{"compound": "ZnO (P63mc) with Sc on 2.78% of the Zn sites (1.2×10²¹ cm⁻³)", "system": "periodic array of neutral dopants, at the undoped r2SCAN lattice, no spin-orbit coupling", "method": "TASK on r2SCAN geometries", "remark": "not checked against measurements", "shift of the valence band edge on doping (aligned at the host's cores) [eV]": -0.023, "spectral weight kept by the valence band edge [%]": 89, "share of the valence band edge on Sc [%]": 0.1, "shift of the conduction band edge on doping (aligned at the host's cores) [eV]": -0.015, "spectral weight kept by the conduction band edge [%]": 99, "share of the conduction band edge on Sc [%]": 0.9}